Simulation summary

Ca4Sb2Te (I-42d) | r²SCAN+rVV10 | E(VB) − E(VB−1): 0.00 eV
BaPb3O4 (P-62c) | r²SCAN | E(VB) − E(VB−1): 0.00 eV
C13H7ClN2O2 (P-1) | r²SCAN+rVV10 | E(VB) − E(VB−1): 0.24 eV
K2TlAcO4 (P2/m) | r²SCAN | E(VB) − E(VB−1): 0.01 eV
Na2S3 (C2/c) | r²SCAN | E(VB) − E(VB−1): 0.62 eV
K5HCl4 (Immm) | r²SCAN+rVV10 | E(VB) − E(VB−1): 2.18 eV
KSnS3 (P-1) | r²SCAN+rVV10 | E(VB) − E(VB−1): 0.40 eV
InSbTe3 (R3m) | r²SCAN+rVV10 | E(VB) − E(VB−1): 0.62 eV
Na3Dy2(BO3)3 (Amm2) | r²SCAN | E(VB) − E(VB−1): 0.15 eV
Mg3As2 (R-3c) | r²SCAN | E(VB) − E(VB−1): 0.41 eV
CaPtV2O8 (P-3m1) | r²SCAN | E(VB) − E(VB−1): 0.30 eV
NaScCl4 (C2/c) | r²SCAN+rVV10 | E(VB) − E(VB−1): 0.00 eV
C8H12O2 (P21/c) | r²SCAN+rVV10 | E(VB) − E(VB−1): 0.00 eV
C17H16O4S2 (C2/c) | r²SCAN+rVV10 | E(VB) − E(VB−1): 0.00 eV
LaSnTe3 (C2/m) | r²SCAN+rVV10 | E(VB) − E(VB−1): 0.58 eV
BaAgInSe3 (P21/m) | r²SCAN+rVV10 | E(VB) − E(VB−1): 0.31 eV
K2CuVSe4 (Fddd) | r²SCAN+rVV10 | E(VB) − E(VB−1): 0.00 eV
C6H20Br2N2O2 (P-1) | r²SCAN+rVV10 | E(VB) − E(VB−1): 0.08 eV
Na2MoTe4O12 (C2/c) | r²SCAN | E(VB) − E(VB−1): 0.00 eV
RbHBrF (Cm) | r²SCAN+rVV10 | E(VB) − E(VB−1): 0.04 eV
Rb2Ag2MgBr6 (C2/m) | r²SCAN+rVV10 | E(VB) − E(VB−1): 0.01 eV
C6H5N3O (P21/c) | r²SCAN+rVV10 | E(VB) − E(VB−1): 0.00 eV
Sr4Sn3O10 (I4/mmm) | r²SCAN | E(VB) − E(VB−1): 0.00 eV
Tl6Si2O7 (P-3) | r²SCAN | E(VB) − E(VB−1): 0.37 eV